Calculated properties

| Formula | Symmetry | System | Method | Remark | Formation enthalpy [eV] |
|---|---|---|---|---|---|
| W2SrO6 | C2/m | neutral tungsten-site vacancy, 27-atom cell, μi = μi(pure element) | r²SCAN+rVV10 | doubtful: it includes the strain energy of another functional's geometry | 0.58 |
| Pd2ZrSb | P63/mmc | neutral antimony on the palladium site, 32-atom cell, μi = μi(pure element) | r2SCAN | - | 2.29 |
| Al12Mo | Im-3 | neutral aluminum interstitial, supercell size: 52 atoms, chemical potential limit: Mo-rich | PET-OMat-S (machine-learned potential) | - | 2.04 |
| GaRh6Cr | P4/mmm | neutral gallium on the rhodium site (next to 4 Ga and 8 Rh), 32-atom cell, μi = μi(pure element) | r2SCAN | - | -0.68 |
| AgLuCs2Cl6 | Fm-3m | neutral cesium on the silver site, 40-atom cell, μi = μi(pure element) | r²SCAN+D3(BJ) | - | -1.68 |
| InGa5AlSb7 | Cm | neutral Ga vacancy (site 5 of 5), 42-atom cell, from the pure elements | LDA | doubtful: it includes the strain energy of another functional's geometry | 2.35 |
| ordered CaRh2In0.5Ga1.5 | P-4m2 | neutral indium on the rhodium site (site 1 of 3), 30-atom cell, μi = μi(pure element) | optB88-vdW | doubtful: it includes the strain energy of another functional's geometry | 2.00 |
| Al3Co2Ru | P4/mmm | neutral aluminum-site vacancy (8-fold site), 24-atom cell, μi = μi(pure element) | MACE-MPA-0 (machine-learned potential) | - | 3.67 |
| ordered CdS0.75Se0.25 | P-4m2 | neutral cadmium-site vacancy (next to 2 S and 2 Se), 32-atom cell, μi = μi(pure element) | r²SCAN+D4 | - | 4.23 |
| Hf6NbC4N3 | Cm | neutral Hf vacancy (site 4 of 6), 42-atom cell, from the pure elements | HSE06 | doubtful: it includes the strain energy of another functional's geometry | 9.17 |
| CuZn2Al | I4/mmm | neutral Cu-on-Al antisite, 36-atom cell, from the pure elements | PBEsol | - | -0.19 |
| AgSr2LiO4 | P4/mmm | neutral oxygen-site vacancy, 32-atom cell, μi = μi(pure element) | HSE06 | doubtful: it includes the strain energy of another functional's geometry | 1.72 |
| Mn2Cr3AlS8 | R-3m | neutral Mn vacancy, 28-atom cell, from the pure elements | SevenNet-l3i5 (machine-learned potential) | - | 1.65 |
| GaInSc4N6 | Pmm2 | neutral nitrogen-site vacancy (site 5 of 6), 24-atom cell, μi = μi(pure element) | HSE06 | doubtful: it includes the strain energy of another functional's geometry | 3.38 |
| CaMnFeGe2 | I-4m2 | neutral H interstitial, 25-atom cell, from the pure elements | r2SCAN | - | 0.25 |
| HgNa2Br4 | Cmmm | neutral mercury interstitial, 28-atom cell, μi = μi(pure element) | r2SCAN | - | 0.65 |
| InGa6As5Sb2 | Imm2 | neutral As vacancy (site 5 of 5), 28-atom cell, from the pure elements | PET-MAD-S 1.6 (machine-learned potential) | - | 3.31 |
| TaMo15 | Pm-3m | neutral Ta-on-Mo antisite (site 1 of 4), 32-atom cell, Ta-rich | vdW-DF3-opt1 | doubtful: it includes the strain energy of another functional's geometry | -0.59 |
| La2Cl5At | Pm | neutral astatine-site vacancy, 32-atom cell, μi = μi(pure element) | LDA | doubtful: it includes the strain energy of another functional's geometry | 3.23 |
| Cu4Y4K2Se9 | C2/m | neutral selenium interstitial, 38-atom cell, μi = μi(pure element) | HSE06 | doubtful: it includes the strain energy of another functional's geometry | 0.73 |
| Zn3CdBe3S7 | R3m | neutral sulfur-site vacancy (site 6 of 7), 42-atom cell, μi = μi(pure element) | HSE06 | doubtful: it includes the strain energy of another functional's geometry | 1.36 |
| Sn3TiS7Se | R3m | neutral selenium interstitial, 24-atom cell, μi = μi(pure element) | PET-OMat-S+D3(BJ) (machine-learned potential) | - | 0.96 |
| ordered In0.4Ga0.6P | I-4m2 | neutral indium-site vacancy, 30-atom cell, μi = μi(pure element) | PBEsol | - | 3.75 |
| AlZr4C2Sb | P-6m2 | neutral antimony-site vacancy, 32-atom cell, μi = μi(pure element) | r2SCAN | - | 1.90 |